## Tc2FeAl3 (No. 47)
r2SCAN meta-GGA results
largest site-resolved magnetic moment: 2.61 μB
volume magnetization μ0M: 0.00 T
modulus of the electron spin polarization P(EF): 0.00 %
energy of the lowest non-ferromagnetic order relative to the ferromagnetic state: -34 meV per magnetic atom